Calculations on Rb2KZnCl5 (I4/mcm, #140) with r²SCAN+rVV10 yield a principal EFG component Vzz at the Rb site of -4.41 ×10²¹ V/m², an EFG asymmetry parameter η at the Rb site of 0.14, a Rb quadrupolar coupling magnitude of 14.2 MHz, a highest Rb NQR frequency of 7.14 MHz, a principal EFG component Vzz at the K site of -0.63 ×10²¹ V/m² and an EFG asymmetry parameter η at the K site of 0.00.
Calculations on orthorhombic bismuth chromite with r²SCAN+U yield a K/μ of 2.18, a speed of sound (longitudinal) of 5.91 km s⁻¹, a transverse elastic wave velocity vt of 3.16 km s⁻¹, a Debye sound velocity vD of 3.53 km s⁻¹, a ΘD of 463 K and a lower limit of lattice thermal conductivity of 1.3 W/(m·K).